Computed values

r2SCAN+rVV10 run on germanium (100) surface, initially bare with p(2×2) buckled dimers, with 7.8 × 10¹⁴ Cl atoms/cm² adsorbed, 1.28 nm² cell (remark: a rebuilt layer, which a real surface needn't reach; from a provisional projection) finished: mean Cl-Ge ICOHP (added Cl bonded to 1 Ge) = -6.45 eV, mean Cl-Ge bond order ICOBI (added Cl bonded to 1 Ge) = 0.89
r2SCAN+rVV10 run on initially bare rutile GeO2(110), after replacing 2.8 O per nm² by 2 Cl each, 1.07 nm² cell (remark: from a provisional projection; sensitive to the slab's thickness) finished: mean Cl-Ge ICOHP (added Cl bonded to 2 Ge) = -4.39 eV, mean Cl-Ge bond order ICOBI (added Cl bonded to 2 Ge) = 0.52